First-principles data

r2SCAN+rVV10 run on CuY2Te4 in No. 227 finished: density of states at the Fermi energy including spin-orbit interaction = 0.35 per eV per atom
r2SCAN run on RhPtMnO6 in No. 163 finished: density of states at the Fermi energy including spin-orbit interaction = 0.37 per eV per atom, cohesive energy including spin-orbit coupling = 4.45 eV atom⁻¹
r2SCAN run on Sn6Mn4Mg in No. 121 finished: density of states at the Fermi energy including spin-orbit interaction = 0.44 per eV per atom
r2SCAN run on Ir12Hf3Sc in No. 123 finished: density of states at the Fermi energy including spin-orbit interaction = 0.82 per eV per atom, cohesive energy including spin-orbit coupling = 6.96 eV atom⁻¹
r2SCAN run on RuCoTaSc in No. 216 finished: density of states at the Fermi energy including spin-orbit interaction = 0.34 per eV per atom, cohesive energy including spin-orbit coupling = 5.99 eV atom⁻¹
r2SCAN run on ZnAuSc2 in No. 123 finished: density of states at the Fermi energy including spin-orbit interaction = 0.54 per eV per atom
r2SCAN run on Ir2FeMo in No. 139 finished: density of states at the Fermi energy including spin-orbit interaction = 0.61 per eV per atom
r2SCAN run on Zn2IrMg3 in No. 10 finished: density of states at the Fermi energy including spin-orbit interaction = 0.29 per eV per atom, cohesive energy including spin-orbit coupling = 2.63 eV atom⁻¹
r2SCAN run on IrRh2Mg3Y3 in No. 189 finished: density of states at the Fermi energy including spin-orbit interaction = 0.51 per eV per atom, cohesive energy including spin-orbit coupling = 4.47 eV atom⁻¹
r2SCAN run on PtScLa in No. 129 finished: density of states at the Fermi energy including spin-orbit interaction = 1.03 per eV per atom, cohesive energy including spin-orbit coupling = 5.32 eV atom⁻¹
r2SCAN+U run on OsCoAcO6 in No. 149 finished: density of states at the Fermi energy including spin-orbit interaction = 0.07 per eV per atom
r2SCAN run on Ca5Sn3H in I4/mcm finished: density of states at the Fermi energy including spin-orbit interaction = 0.66 per eV per atom
r2SCAN run on SnNbTa in No. 107 finished: density of states at the Fermi energy including spin-orbit interaction = 0.39 per eV per atom
r2SCAN run on In8Pt3La3 in No. 12 finished: density of states at the Fermi energy including spin-orbit interaction = 0.40 per eV per atom
r2SCAN+rVV10 run on Bi3AgLa5 in No. 193 finished: density of states at the Fermi energy including spin-orbit interaction = 0.93 per eV per atom
r2SCAN run on PdNbTa in No. 107 finished: density of states at the Fermi energy including spin-orbit interaction = 0.85 per eV per atom
r2SCAN run on Sn3InLa4 in No. 25 finished: density of states at the Fermi energy including spin-orbit interaction = 0.62 per eV per atom
r2SCAN run on SnGaPt2Ba in No. 129 finished: density of states at the Fermi energy including spin-orbit interaction = 0.64 per eV per atom
r2SCAN run on GaPtLi2 in No. 216 finished: density of states at the Fermi energy including spin-orbit interaction = 0.32 per eV per atom
r2SCAN run on Ir2Co in No. 71 finished: density of states at the Fermi energy including spin-orbit interaction = 1.09 per eV per atom, cohesive energy including spin-orbit coupling = 5.77 eV atom⁻¹
r2SCAN run on Y2TiIr3Ge4 in P-4m2 finished: density of states at the Fermi energy including spin-orbit interaction = 0.55 per eV per atom
r2SCAN run on Ti5GeSb2 in No. 140 finished: density of states at the Fermi energy including spin-orbit interaction = 0.80 per eV per atom
r2SCAN run on TaNb6W3 in P21/m finished: density of states at the Fermi energy including spin-orbit interaction = 0.95 per eV per atom, cohesive energy including spin-orbit coupling = 6.85 eV atom⁻¹
r2SCAN run on PdNb5Ta2 in No. 139 finished: density of states at the Fermi energy including spin-orbit interaction = 0.95 per eV per atom
r2SCAN run on Au2Ag3Ca3 in No. 189 finished: density of states at the Fermi energy including spin-orbit interaction = 0.32 per eV per atom
r2SCAN run on Zn2Au3Zr in No. 164 finished: density of states at the Fermi energy including spin-orbit interaction = 0.37 per eV per atom
r2SCAN run on Ca4GaSb in P4/mmm finished: density of states at the Fermi energy including spin-orbit interaction = 0.13 per eV per atom
r2SCAN run on SrCa2Pt2 in P4/mbm finished: density of states at the Fermi energy including spin-orbit interaction = 0.20 per eV per atom
r2SCAN run on Al3Mn8Hf in No. 156 finished: density of states at the Fermi energy including spin-orbit interaction = 0.69 per eV per atom, cohesive energy including spin-orbit coupling = 3.66 eV atom⁻¹
r2SCAN run on In2Pt3As in No. 63 finished: density of states at the Fermi energy including spin-orbit interaction = 0.35 per eV per atom
r2SCAN run on In2Au5Ba in No. 62 finished: density of states at the Fermi energy including spin-orbit interaction = 0.35 per eV per atom
r2SCAN run on ZnPt2Ti2 in No. 127 finished: density of states at the Fermi energy including spin-orbit interaction = 0.39 per eV per atom, cohesive energy including spin-orbit coupling = 4.99 eV atom⁻¹